Crystal, Space group, Case, Method, Lowest optical phonon frequency at Γ (imaginary shown as negative) [cm^-1]
marcasite-type RuAs2, Pnnm, uniaxial strain ε = -0.75% along [010], r²SCAN, 134.4
Al1 Bi2 Ga1, P3m1, -, PET-OMat-S (machine-learned potential), 29.20